Computed values

| Formula | Symmetry | Case | Theory | Binding energy of Cu with a vacancy [eV] |
|---|---|---|---|---|
| Ti4C3 | C2/m | dilute Cu solute | r2SCAN | 0.15 |